Computed values

r2SCAN+rVV10 predicts that the reaction Si-O + HBr → Si-Br + H-O of one molecule with one Si-O bond in Hf2Si2O5N2 glass (at one 1.67 Å bond picked as typical, with the attacked Si bonded to 2 O and 2 N, and the leaving O to 2 Si at an angle of 129° to the bond, before the molecule comes) (remark: a learned potential made the glass) has a q_Bader(attacked Si) of 3.15 e and a net Bader charge on the departing O of -1.65 e.

r2SCAN+rVV10 predicts that the reaction Si-CH3 + H2S → Si-SH + CH4 of one molecule with one Si-CH3 bond in amorphous SiC:H dielectric whose H atomic fraction is 42% (represented by Si40C44H60) (at one 1.87 Å bond picked for a low transition state, with the attacked Si bonded to 1 H and 3 C, and the leaving C to 3 H and 1 Si at angles of 107°, 112° and 114° to the bond, in the product) (remark: the glass is a bond-switching model) has a q_Bader(attacked Si) of 2.64 e and a net atomic charge of the molecule's S from Bader analysis of -0.64 e.